{"formula": "a single Au adatom on bare α-quartz SiO2(0001), closed by siloxane bridges", "xc": "r2SCAN+rVV10", "distance to the nearest O atom (at its lowest site) [Å]": 3.01, "height above the clean surface's outermost atom (at its lowest site) [Å]": 2.28, "Bader charge (at its lowest site) [e]": 0.01, "magnitude of its Hirshfeld spin moment (at its lowest site) [μB]": 0.89}
{"formula": "a single W adatom on bare MgO(100)", "xc": "r2SCAN+rVV10", "distance to the nearest O atom (at its lowest site) [Å]": 2.01, "height above the clean surface's outermost atom (at its lowest site) [Å]": 2.15, "Bader charge (at its lowest site) [e]": -0.14, "magnitude of its Hirshfeld spin moment (at its lowest site) [μB]": 3.69}